Task: estimate the PBEsol0 result for Al4AsP2Sb (Pmm2) (remark: doubtful: it includes the strain energy of another functional's geometry).
Answer: excess enthalpy over a mechanical mixture of Pmm2 Al₄As₃Sb and Pmm2 Al₄P₃Sb 7.383 meV atom⁻¹